Calculations on monoclinic AlInSe$_{2}$ [C2/c] with SG4 yield a shear modulus (Hill average) of 18.71 GPa, a Young's modulus (Hill average) of 46.86 GPa, a Poisson's ratio (Hill average) of 0.252, a longitudinal speed of sound in a polycrystal of 3.308 km/s, a transverse speed of sound in a polycrystal of 1.904 km/s and an elastic Debye temperature of 217.9 K.
Calculations on orthorhombic Br$_{3}$Cl$_{3}$Hg$_{4}$I$_{2}$ [Fmm2] with r2SCAN+D3(BJ) yield a highest zone-centre vibration of the computed cell of 228.7 cm⁻¹.